cubic K2GeF6 (1 1 0), 8.7 Å thin film / GAM / ionization potential 8.49 eV
Si3CGe2 (P3m1), (11-20) surface, 3.6 Å film / LDA / ionization potential 5.16 eV
InAl3N2As2 (P3m1), (11-20) surface, 3.6 Å film / HSE06 / ionization potential 6.04 eV
Al1 As1 Ga1 N1 (1 0 0) (Pmn21, orthorhombic), 6.9 Å thin film / mBEEF / ionization potential 5.51 eV
CsMgBr3 (P63/mmc), (10-10) surface, 6.5 Å film / r2SCAN / ionization potential 6.06 eV
As2 Ca1 O8 V1 (1 0 0) (C2/m, monoclinic), 4.0 Å thin film / r2SCAN / ionization potential 6.26 eV
Pb2 S1 Te1 (11-20) (R3m, rhombohedral), 8.5 Å thin film / HISS / ionization potential 5.24 eV
Cd3SSe2 (Cc), (010) surface, 12.7 Å film / r2SCAN / ionization potential 6.02 eV